Compound; Symmetry; Functional; Mean atomic volume [Å³ per atom]
S3 Se1 Te2 Zr3; Cm; optPBE-vdW; 27.4